compound  symmetry  theory  volume [Å³ per atom]
ordered NiZr0.25Ti0.75  No. 139  DFT (PBEsol)  13.8